Simulation summary

Calculations on the indium–manganese complex (In_Ga–Mn_Ga) in hexagonal GaN (charge 0, spin 2, about Cs symmetry, nucleus: Ga with 4 N at 1.94 Å, 3.26 Å from the atom with the most spin, mean of 2 alike) with DD-PBE0 on HSE06 geometries (remark: the isotropic part lacks core polarization) yield an isotropic ⁶⁹Ga hyperfine coupling a of 11.1 MHz and an axial ⁶⁹Ga hyperfine coupling b (A∥ = a + 2b) of 0.74 MHz. With PBEsol on HSE06 geometries, we obtain for the titanium–oxygen complex (Ti_Ga–O_i) in beta-Ga2O3 (C2/m) (charge 0, spin 1/2, on the Ga site with 6 O at a mean 2.00 Å, about C1 symmetry, nucleus: Ga with 5 O at 1.85 to 2.01 Å, 2.01 Å from the atom with the most spin) (remark: this charge is never the stable one; the isotropic part lacks core polarization) an isotropic ⁶⁹Ga hyperfine coupling a of -67.8 MHz and an axial ⁶⁹Ga hyperfine coupling b (A∥ = a + 2b) of -1.51 MHz.